Computed values

an Ag(111) contact on CdBr₂(0001) [4H polytype], coincidence cell 2 was studied in r²SCAN+rVV10 with HSE06 band edges (remark: this method failed a lab check: a barrier's change between two metals on one substrate), where its electron barrier equals 0.158 eV and its hole barrier equals 3.73 eV.
a Fe(100) contact on Ba₂SnO₄(001) was studied in r²SCAN+rVV10 with HSE06 band edges (remark: this method failed a lab check: a barrier's change between two metals on one substrate), where its electron barrier equals 0.366 eV and its hole barrier equals 4.06 eV.